We ran PBEsol ΔSCF on r²SCAN geometries on a W atom (bonded to 1 O at 2.03 Å, 8 W at 2.58 to 3.26 Å and 1 Al at 3.22 Å; 2.1 Å from the defect's centre; in the electrode's outer plane) at an O vacancy (1.4 Å outside the electrode's outer plane) in a stack of amorphous Al2O3 film with W(110) top and bottom electrodes and 6.2 × 10¹⁴ cm⁻² of extra oxygen (remark: atoms' shifts narrowly missed their lab check; one small model of the interface; the stack has a lower, rebuilt form) and found that its Fermi-level-referenced W 4f7/2 binding energy (calibrated with one measured line) is 31.04 eV, its W 4f core-level shift relative to the mean binding energy inside the defect-free electrode is -0.12 eV, its ΔE_init(W 4f) relative to the mean binding energy inside the electrode of the defect-free cell is -0.06 eV and its final-state contribution to the W 4f core-level shift relative to the mean line inside the electrode without the defect is -0.06 eV.

When a W atom (in Cl4W; bonded to 4 Cl, and to 4 Ta of the surface) of the adsorbed product of the step WCl5 → WCl4* + Cl* on pristine tantalum (110) substrate (adsorbate coverage of 0.81 per nm²) is calculated with RPBE ΔSCF on r²SCAN+rVV10 geometries (remark: its lab check passed, but had no case like this; its calibration, in a metal, may not carry over; the product may have lower forms; less sure for a transition metal in a compound), the W 4f7/2 core-level binding energy relative to EF (calibrated against one experimental peak) is 31.12 eV.

We ran PBEsol ΔSCF on r²SCAN+rVV10 geometries on a surface W atom (bonded to 10 W, and to Cl of the adsorbate; level with the adsorbate-free surface's top heavy atom; one of 3 alike) beside the adsorbed product of the step AlCl3 → AlCl2* + Cl* on pristine tungsten (110) substrate (adsorbate coverage of 0.88 per nm²) (remark: its lab check passed, but had no case like this; the product may have lower forms) and found that its W 4f7/2 core-level binding energy relative to EF (calibrated against one experimental peak) is 31.25 eV and its W 4f7/2 CLS relative to the substrate component is -0.14 eV.

We ran PBEsol ΔSCF on r²SCAN+rVV10 geometries on a W atom (in C12H30N4W; bonded to 4 N, and to 2 O of the surface) of reacted W(NtBu)2(NMe2)2 (turned into C12H31N4OW (with OH from the slab, on Hf and O)) on hydroxylated monoclinic HfO2(-111), with 2.3 terminal OH and 2.3 bridging OH per nm² (coverage 0.57 per nm²) (remark: its lab check passed, but had no case like this; its calibration, in a metal, may not carry over; other products may be lower; less sure for a transition metal in a compound) and found that its EB(W 4f7/2) (adsorbate-free surface E_vac = 0, calibrated to one experimental line) is 38.21 eV.

When an added W atom (bonded to 4 O at 1.74 to 1.82 Å; 1.4 Å into the amorphous InGaZnO4 from the interface) at W on Ga's site with added F (charge +2; at the interface) in a stack of amorphous Al2O3 on amorphous InGaZnO4 is calculated with HSE06 ΔSCF (remark: atoms' shifts narrowly missed their lab check; one small model of the interface; includes a wider rearrangement of the stack; atoms move off their sites), the W 4f7/2 core-level binding energy referenced to the a-InGaZnO4 VBM (calibrated against one experimental line) is 33.68 eV.